DFT results

Ga at the bcc Mo Σ9 (114)[11̄0] symmetric tilt GB, one solute atom per 0.84 nm² | PBEsol (remark: the same calculation in r2SCAN missed its lab check) | min E_seg vs. substitutional solute in bulk Mo (E_seg < 0: segregation favored): -0.72 eV